Simulation summary

3C-SiC [F-43m], Ag on Si's site, net spin 2 μB at charge -1 and 1 μB at charge -2 by HSE06 (remark: the spin is unsure; such values missed their lab check) → reorganisation energy λ for q = -1, starting at the q = -2 equilibrium geometry 0.26 eV, Huang–Rhys factor on the q = -1 potential energy surface, starting from the q = -2 structure 4.0, effective phonon frequency ħΩ for charge state -1 in the -1/-2 configuration coordinate diagram 53 meV, reorganisation energy λ for q = -2, starting at the q = -1 equilibrium geometry 0.26 eV, Huang–Rhys factor on the q = -2 potential energy surface, starting from the q = -1 structure 3.9, effective phonon frequency ħΩ for charge state -2 in the -1/-2 configuration coordinate diagram 56 meV